Computed values

According to r2SCAN+SOC, Sr2Zn2O2TeSe [P3m1] has an undoped conductivity σ along lattice vector a divided by scattering time τ at 600 K of 3.6e-05 ×10¹⁸ per Ω m s, an undoped conductivity σ along lattice vector a divided by scattering time τ at 900 K of 0.0032 ×10¹⁸ per Ω m s, an undoped conductivity σ along lattice vector c divided by scattering time τ at 600 K of 5.5e-06 ×10¹⁸ per Ω m s and an undoped conductivity σ along lattice vector c divided by scattering time τ at 900 K of 0.00040 ×10¹⁸ per Ω m s.